Calculated properties

Within PW91, Zr<sub>3</sub>TaC<sub>4</sub> (zirconium tantalum carbide) [Pm-3m, no. 221] (remark: doubtful: it includes the strain energy of another functional's geometry) is found to have a mixing energy relative to TaC and ZrC in the Fm-3m structure of -15.46 meV per atom.